{"compound": "GaSn₂As", "space_group": "I-42d", "method": "DFT (r2SCAN)", "density [g/cm^3]": 5.444, "mean distance to the closest neighbouring atom [Å]": 2.650, "lattice parameter a [Å]": 6.146, "unit-cell parameter c [Å]": 12.34, "avg. distance from As to its 4 NNs [Å]": 2.695}
{"compound": "LaYSc₈Ni₁₀", "space_group": "I4/mmm", "method": "DFT (r2SCAN)", "density [g/cm^3]": 5.911, "mean distance to the closest neighbouring atom [Å]": 2.729, "lattice parameter a [Å]": 4.534, "unit-cell parameter c [Å]": 32.10, "avg. distance from Y to its 14 NNs [Å]": 3.118, "avg. distance from La to its 14 NNs [Å]": 3.122}
{"compound": "Ge₄Sn₄Se₃STe₄", "space_group": "Pm", "method": "DFT-PBEsol", "density [g/cm^3]": 6.157, "mean distance to the closest neighbouring atom [Å]": 2.831, "lattice parameter a [Å]": 7.216, "unit-cell parameter b [Å]": 4.164, "unit-cell parameter c [Å]": 14.07, "∠(a, c) of the conventional cell [°]": 99.84}
{"compound": "CaAgCu3Ni", "space_group": "Cm", "method": "DFT (r2SCAN)", "density [g/cm^3]": 7.537, "mean distance to the closest neighbouring atom [Å]": 2.620, "avg. distance from Cu to its 6 NNs [Å]": 2.490, "avg. distance from Ni to its 6 NNs [Å]": 2.497}
{"compound": "PbGe₅Se₆", "space_group": "P-62m", "method": "DFT (r2SCAN)", "density [g/cm^3]": 6.056, "mean distance to the closest neighbouring atom [Å]": 2.759, "lattice parameter a [Å]": 6.804, "unit-cell parameter c [Å]": 7.142, "avg. distance from Pb to its 6 NNs [Å]": 3.030, "avg. distance from Ge to its 6 NNs [Å]": 2.861}
{"compound": "Mn₃CoSe₄", "space_group": "P-43m", "method": "DFT-PBEsol", "remark": "not the ground state; doubtful", "density [g/cm^3]": 4.923, "mean distance to the closest neighbouring atom [Å]": 2.393, "lattice parameter a [Å]": 5.667, "avg. distance from Mn to its 4 NNs [Å]": 2.428}
{"compound": "CuAgCd₄Ga₂Se₈", "space_group": "Pm", "method": "hybrid DFT (HSE06)", "density [g/cm^3]": 5.498, "mean distance to the closest neighbouring atom [Å]": 2.494, "lattice parameter a [Å]": 6.885, "unit-cell parameter b [Å]": 8.424, "unit-cell parameter c [Å]": 7.250, "∠(a, c) of the conventional cell [°]": 90.15}
{"compound": "ZnCuAl₄O₈", "space_group": "F-43m", "method": "DFT (r2SCAN)", "density [g/cm^3]": 4.597, "mean distance to the closest neighbouring atom [Å]": 1.915, "lattice parameter a [Å]": 8.078, "avg. distance from Zn to its 4 NNs [Å]": 1.949, "avg. distance from Cu to its 4 NNs [Å]": 1.952}
{"compound": "Fe₁₀CoNi", "space_group": "P-1", "method": "DFT (r2SCAN)", "density [g/cm^3]": 8.080, "mean distance to the closest neighbouring atom [Å]": 2.455, "lattice parameter a [Å]": 4.740, "unit-cell parameter b [Å]": 5.694, "unit-cell parameter c [Å]": 6.211, "avg. distance from Co to its 8 NNs [Å]": 2.453}
{"compound": "Ba₃NiS₄", "space_group": "R-3c", "method": "DFT-PBEsol", "density [g/cm^3]": 4.559, "mean distance to the closest neighbouring atom [Å]": 2.639, "lattice parameter a [Å]": 8.949, "unit-cell parameter c [Å]": 18.87, "mean S NN distance [Å]": 2.387}
{"compound": "K₂Y₂Si₂SeS₇", "space_group": "P1", "method": "hybrid DFT (HSE06)", "density [g/cm^3]": 2.868, "mean distance to the closest neighbouring atom [Å]": 2.377, "lattice parameter a [Å]": 6.446, "unit-cell parameter b [Å]": 6.637, "unit-cell parameter c [Å]": 8.683, "mean S NN distance [Å]": 2.114}
{"compound": "Ba₂Ir₂Al₇In", "space_group": "P2/m", "method": "DFT (r2SCAN)", "density [g/cm^3]": 5.968, "mean distance to the closest neighbouring atom [Å]": 2.689, "lattice parameter a [Å]": 7.864, "unit-cell parameter b [Å]": 4.136, "unit-cell parameter c [Å]": 8.258, "∠(a, c) of the conventional cell [°]": 94.10}
{"compound": "Hg₂TeS", "space_group": "P1", "method": "DFT-PBEsol", "density [g/cm^3]": 8.693, "mean distance to the closest neighbouring atom [Å]": 2.542, "lattice parameter a [Å]": 4.393, "unit-cell parameter b [Å]": 7.488, "unit-cell parameter c [Å]": 10.61, "avg. distance from Te to its 4 NNs [Å]": 2.913}
{"compound": "Ga₂In₈AsP₃Sb₆", "space_group": "Pm", "method": "DFT (r2SCAN)", "density [g/cm^3]": 5.347, "mean distance to the closest neighbouring atom [Å]": 2.631, "lattice parameter a [Å]": 7.603, "unit-cell parameter b [Å]": 4.427, "unit-cell parameter c [Å]": 18.22, "∠(a, c) of the conventional cell [°]": 97.81}
{"compound": "Sr3CaPd2Ni2As8", "space_group": "Cm", "method": "DFT (r2SCAN)", "density [g/cm^3]": 6.148, "mean distance to the closest neighbouring atom [Å]": 2.630, "lattice parameter a [Å]": 8.855, "unit-cell parameter b [Å]": 9.048, "unit-cell parameter c [Å]": 8.599, "∠(a, c) of the conventional cell [°]": 104.9}
{"compound": "Pb₂Mg₂As₂O₈ClF", "space_group": "C2", "method": "hybrid DFT (HSE06)", "density [g/cm^3]": 5.633, "mean distance to the closest neighbouring atom [Å]": 1.881, "lattice parameter a [Å]": 6.987, "unit-cell parameter b [Å]": 9.437, "unit-cell parameter c [Å]": 7.878, "∠(a, c) of the conventional cell [°]": 115.5}